* W(CO)6/a-Si3N4 (4.3 NH2 nm⁻², 4.3 NH nm⁻²), non-dissociative adsorption, θ = 0.86 nm⁻²: r²SCAN+rVV10 (remark: one small patch, and a learned potential made the glass; the surface is metastable, as it has a lower form; at best metastable, as a reacted form is lower in r2SCAN+rVV10) closest nonbonded contact between adsorbate O and surface H 2.42 Å
* SiF4 on θ-TaN(0001), clean Ta-terminated slab, coverage 1.12 per nm², reacted: split into SiF3 (on Ta) and F (on Ta), 1 Si-F bond opened: vdW-DF2 (remark: the same calculation in r2SCAN+rVV10 missed its lab check; the surface is metastable, as it has a lower form; other products may be lower) energy change on reactive adsorption of the gas-phase molecule (negative if exothermic) -1.79 eV